First-principles data

Task: estimate the optB88-vdW//rev-vdW-DF2 result for the elementary step CH3C(CH)OH* + * → CH2C(CH)OH* + H* on Ru(10-15) (remark: the same calculation in rev-vdW-DF2 missed its lab check).
Answer: forward activation barrier from the adsorbed reactant 0.73 eV